Simulation summary

Formula; Symmetry; Method; Remark; Enthalpy of formation [eV/atom]
rhombohedral Mg₂BiSbO₆; R3̄, #148; HSE06; doubtful: it includes the strain energy of another functional's geometry; -1.95
tetragonal Sc₆CoNi₃Zn₂; I4mm, #107; r²SCAN; -; -0.42
orthorhombic Pd₄Cu₂InSn; Cmmm, #65; optB88-vdW; -; -0.39
rhombohedral Zn₅S₄Te; R3m, #160; r2SCAN+D3(BJ)-ATM; -; -0.88
NbCd2Ag; P4/mmm; HSE06; -; 0.05
monoclinic LuTaSe₄; P2/c, #13; PET-MAD-S 1.6 (machine-learned potential); -; -1.24
tetragonal Ti₃RhNi₂; P4/mmm, #123; r²SCAN; -; -0.49
rhombohedral AuRhO₂; R3̄m, #166; RPA@r2SCAN; -; -0.60
TeSe3O8; C2; GGA-PBEsol; -; -0.82
rhombohedral Mg₅SSe₄; R3m, #160; PET-OMat-S (machine-learned potential); -; -1.28
ScRhGe; P-62m; HSE06; doubtful: it includes the strain energy of another functional's geometry; -1.18
tetragonal HfAlC₂; P4/mmm, #123; RPA@r2SCAN; -; -0.15